Within PBEsol on r²SCAN geometries, vacancy-assisted molybdenum migration in Al2Cu (I4/mcm) (Al-site substitutional–vacancy pair, vacancy also on the Al site) (remark: not checked against measurements; activation energies built on it missed their lab check) is found to have a migration barrier (within the (110) plane) of 1.28 eV, a upper bound on the migration barrier (in all three dimensions) of 2.83 eV and a top of the highest hop in which the guest moves (above the lowest guest-vacancy pair) of 1.28 eV. Tantalum incorporated on the germanium sublattice (Ta_Ge) in cristobalite-like GeSe2 (I-42d) was studied in HSE06 (remark: spin-orbit coupling matters here, and is left out; less sure for a partly filled d or f shell; a charge may not be stable; the host's gap may be too narrow; this method missed its lab check), where its transition level above valence band (0/-1) equals 1.72 eV, its transition level below conduction band (0/-1) equals 0.76 eV, its transition level above valence band (-1/-2) equals 1.87 eV and its transition level below conduction band (-1/-2) equals 0.61 eV. the aqueous cleavage of the Si-O bond of SiF3-OB(OH)3⁻ (a cluster model of borosilicate glass) by water (3 further explicit waters, in pure water, associative path) was studied in PBE0-D3(BJ)/SMD//B3LYP-D4 (remark: this method missed its lab check; the change with temperature is unreliable; rough, as its top isn't a saddle), where its log10 of the Eyring rate per bond in s⁻¹ (80 °C, in pure water) equals 7.3 and its log10 of the Eyring rate per bond in s⁻¹ (160 °C, in pure water) equals 6.7. Within r²SCAN, fcc Li (structure optimized with r2SCAN) is found to have a product ρλ of resistivity and mean free path (constant mean free path) of 9.64 ×10⁻¹⁶ Ω m². CH3CH2C(a) → CH3CHC(a) + H(a) on the Ru(10-15) facet was studied in harmonic transition-state theory on rev-vdW-DF2 (remark: this method missed its lab check on barriers), where its log10 of the forward rate constant in s⁻¹ (200 °C) equals 9.1, its log10 of the forward rate constant in s⁻¹ (300 °C) equals 9.7, its log10 of the forward rate constant in s⁻¹ (400 °C) equals 10.1 and its log10 of the backward rate constant in s⁻¹ (300 °C, per site at unit coverages) equals 4.9. a free-standing (0001) film of 4 cation layers cut from hexagonal (P-3m1) La2O3 (indexing cell 3.9 × 3.9 × 6.1 Å, surface cell 2×2, H2O coverage per face: 7 per 53 Å²) was studied in r²SCAN on r²SCAN+rVV10 geometries (remark: the same calculation in r2SCAN+rVV10 missed its lab check; the film left that phase as it relaxed, and what it became depends on the search; the phase may yet survive in DFT), where its energy change from the bare film (per H2O taken up, negative if favorable) equals -1.068 eV. the gas-phase dissociative electron attachment e⁻ + MoO2(NMe2)2 → MoO2(NMe2)⁻ + NMe2 was studied in ωB97M-V//ωB97X-D3(BJ) (remark: not checked against measurements), where its thermochemical threshold energy at 0 K equals 1.63 eV. Hf/1H-MoS2 free-standing monolayer with a four-S vacancy cluster made of two adjacent empty columns (one Hf atom) was studied in RPBE on r²SCAN+rVV10 geometries (remark: not checked against measurements; a trap on the path costs more to leave; leaving the opening costs more), where its barrier to pass through the sheet from where it lands equals 2.54 eV. Within PBE0-D3(BJ)//ωB97X-D3(BJ), the gas-phase dissociative ionization e⁻ + BOCl2 → BCl2 + O⁺ + 2 e⁻ (remark: not checked against measurements) is found to have a thermochemical threshold energy at 0 K of 19.60 eV. Zirconium incorporated on the tantalum sublattice (Zr_Ta) in cubic TaC was studied in r²SCAN (remark: not checked against measurements), where its relaxation volume equals 3.2 Å³, its slope of the formation energy with tensile biaxial strain in the (001) plane equals -111 meV/% and its slope of the formation energy with tensile strain under uniaxial stress along [100] equals -47 meV/%. RuLuGe (Pnma) (geometry optimized at the r²SCAN level, axis convention b < a < c) was studied in LAK, where its ballistic conductance per area (across the (111) plane) equals 0.561 ×10¹⁵ S/m². NH3 adsorbed on a full inhibitor layer of acetic acid (bound by AcOH → C2H3O2* + ½ H2; 7.4 per nm²) on clean tungsten (110) surface (1.48 nm² supercell, gas pressure 10 Pa) was studied in transition-state theory on optB88-vdW//r²SCAN+rVV10 (remark: r2SCAN+rVV10 missed its lab check on layers' densities and losses), where its log10 of the equilibrium fractional coverage by the intact molecule, ignoring reactions (250 °C) equals -7.8. Within r²SCAN ΔSCF, a defect pair of interstitial fluorine and a substitutional selenium atom (F_i–Se_Si) in Si (charge +1, atom: F with 1 Si at 1.62 Å, part of the defect) (remark: such values missed their lab check, which had only other elements; one k-point can split like atoms by about 0.3 eV) is found to have a core-level F 1s binding-energy shift (relative to interstitial F at charge +1) of -2.09 eV, an initial-state part of the F 1s shift (relative to interstitial F at charge +1) of -2.26 eV and a final-state (screening) part of the F 1s shift (relative to interstitial F at charge +1) of 0.17 eV. Within B3LYP-D4/C-PCM with no outer waters, aqueous [Pt(C3H4N2)(OH)(H2O)2]⁺ (square planar, singlet, ligand bound by 1 ring N, protonated at ring N; ligand, in any protonation state: imidazole) is found to have a bond length from Pt to the ligand's ring N of 1.988 Å, a bond length from Pt to hydroxide of 1.978 Å, a shortest bond length from Pt to water of 2.096 Å and a longest bond length from Pt to water of 2.112 Å. InGaZnO4 (R3m) with Hf on 25% of the Zn sites (3.1×10²¹ cm⁻³) (crystal with Ga and Zn in separate layers, periodic array of neutral dopants, at the undoped r2SCAN lattice, no spin-orbit coupling) was studied in HSE06 on r²SCAN geometries (remark: not checked against measurements; the Fermi level is uncertain), where its Fermi level above the conduction band edge equals 2.778 eV. chlorinated monoclinic HfO2(-111), with 2.3 terminal Cl and 6.9 bridging Cl per nm² was studied in PBEsol ΔSCF on r²SCAN+rVV10 geometries (remark: its lab check passed, but had no case like this), where its core-level O 1s binding energy (interior line, about 6 Å deep, from the vacuum level, calibrated to one measured line) equals 537.06 eV.